Within HSE06 on r²SCAN geometries, an In atom (neighbours O at 2.09, 2.10, 2.11 and 2.18 Å; nearest metal In at 3.24 Å; 2.22 Å from the defect) with the most spin in its sphere at an O vacancy with one H 2.8 Å away (charge 0; as H on metal; the missing O was bonded to 1 Ga and 3 Zn; the metals nearest to the vacant site are Zn at 1.9 Å, In at 2.2 Å, Zn at 2.6 Å, Zn at 2.7 Å and Zn at 3.1 Å) in a-InGaZnO<sub>4</sub> (cooling rate 3 K/ps) (remark: a learned potential made the glass; it may ionize in a larger cell; this form is never the stable one in HSE06) is found to have a s-projected atomic spin population (PAW sphere) of 0.063 electrons, an α minus β p-electron population in the atom's PAW sphere of 0.039 electrons and a local d spin magnetization in the PAW sphere of 0.010 electrons.